Computed values

Q: What does PBE0 give for Ba2SrTi3O9 (Amm2) (-2.25% uniaxial strain along [100])?
A: The theoretical smallest direct gap is 4.816 eV.

Q: What does vdW-DF-cx give for SrPbTiSnSe<sub>6</sub> (F-43m)?
A: The density of states within about 0.2 eV of the Fermi energy is 0.530 states/eV per atom.

Task: estimate the PET-OMat-S+D3(BJ) (machine-learned potential) result for BaBeS2 (P3m1) (remark: without LO-TO splitting).
Answer: highest phonon wavenumber at q = 0 (without LO–TO splitting) 575 cm^-1

Q: What does GGA-PBEsol give for a freestanding sheet of Ga<sub>3</sub>Se<sub>2</sub>S (remark: doubtful)?
A: The harmonic average of the effective mass of holes over crystal directions is 3.075 mₑ.